r2SCAN run on Si on Mo's site in a stack of monoclinic HfO2(010) between Mo(110) electrodes, electrode termination layer at interface 1, bonded to 10 Mo and 1 O atoms, sheet density 9.4×10¹³/cm² (remark: one site in one model) finished: length of the Si atom's shortest bond, to Mo = 2.510 Å, Bader charge of the Si atom = -0.59 e